Calculations on Y<sub>2</sub>Sc<sub>2</sub>InN<sub>5</sub> (space group R3m) with LAK (remark: doubtful: it includes the strain energy of another functional's geometry) yield a heat of formation of -1.55 eV per atom.
Calculations on W2Re2SSe7 (space group P3m1) with LDA yield a heat of formation of -0.39 eV per atom.
With r2SCAN, we obtain for SnGe<sub>3</sub>S<sub>4</sub> (space group Cm) (remark: doubtful: it includes the strain energy of another functional's geometry) a heat of formation of -0.23 eV per atom.
Calculations on Cu<sub>3</sub>Mn<sub>2</sub>SbO<sub>6</sub> (space group C2/m) with PBE+U yield a heat of formation of -1.52 eV per atom.
With PET-OMAD-S (machine-learned potential), we obtain for Bi<sub>2</sub>Te (space group P4/nmm) (remark: doubtful: it includes the strain energy of another functional's geometry) a heat of formation of 0.06 eV per atom.
With SCAN, we obtain for CoPd<sub>2</sub>Si<sub>6</sub> (space group Immm) (remark: doubtful: it includes the strain energy of another functional's geometry) a heat of formation of -0.30 eV per atom.
Calculations on In<sub>4</sub>P<sub>3</sub>As (space group I-42m) with PET-OMAD-S (machine-learned potential) yield a heat of formation of -0.20 eV per atom.
With r2SCAN, we obtain for TiGeSiO6 (space group P2) a heat of formation of -2.66 eV per atom.
With PBE+D3, we obtain for Sn<sub>3</sub>Ge<sub>8</sub>C (space group Pm) a heat of formation of 0.27 eV per atom.
When HfO2 (phase not stated) is measured, the formation enthalpy is -273.6 kcal/mol (298.15 K, combustion calorimetry). With MS2, we obtain for HfO2 (space group P42/nmc) (remark: doubtful: it includes the strain energy of another functional's geometry) a heat of formation of -3.68 eV per atom.
Calculations on a sheet of MgI2 with r2SCAN (remark: doubtful: it includes the strain energy of another functional's geometry) yield a heat of formation of -1.39 eV per atom.
With SCAN, we obtain for TaVN<sub>2</sub> (space group Imm2) (remark: doubtful: it includes the strain energy of another functional's geometry) a heat of formation of -1.32 eV per atom.
With PBE+U, we obtain for Ni<sub>3</sub>Sb<sub>2</sub>O<sub>7</sub> (space group Cmc2<sub>1</sub>) a heat of formation of -1.37 eV per atom.
Calculations on TaIrCo<sub>2</sub> (space group P4/mmm) with LDA yield a heat of formation of -0.45 eV per atom.
Calculations on Al6N5Sb (space group P3m1) with PBE yield a heat of formation of -1.10 eV per atom.
Calculations on ThCr2Si2-type LaCo<sub>2</sub>Si<sub>2</sub> with r2SCAN (remark: doubtful: it includes the strain energy of another functional's geometry) yield a heat of formation of -0.67 eV per atom.